Calculated properties

non-crystalline HfSi2, rapidly cooled from the liquid state by DFT (PBEsol) (remark: a learned potential made the glass) → characteristic distance from Hf to its nearest Hf neighbour 3.16 angstrom, Hf-to-closest-Si separation (typ.) 2.65 angstrom, characteristic distance from Si to its nearest Si neighbour 2.42 angstrom
Al3Hf (I4/mmm, No. 139), randomly located aluminum vacancy defects (V_Al), 6.2 point defects per 100 sites of the D0₂₂ lattice, corresponding to 8% of the aluminum sites by DFT (PBEsol) → typical Hf–Hf NN distance 3.88 angstrom, typical dNN(Hf→Al) 2.76 angstrom, typical Al–Al NN distance 2.75 angstrom